At the r²SCAN level, AgGa4Sn (C2/m, #12) shows a formation energy of 0.1 eV/atom. According to r²SCAN, WPdPt6 (P4/mmm) has a nearest neighbours (Pt–Pt) of 2.73 Å, a nearest neighbours (W–Pt) of 2.73 Å and a nearest neighbours (Pd–Pt) of 2.79 Å. At the r²SCAN level, MnInCrS4 (Imma) shows a bulk modulus of 79 GPa. At the r²SCAN level, Ca2Cu2SbP (P-6m2, #187) shows a mean Bader charge (Ca) of 1.44 e, a mean Bader charge (Cu) of -0.20 e, a mean Bader charge (Sb) of -1.06 e and a mean Bader charge (P) of -1.42 e.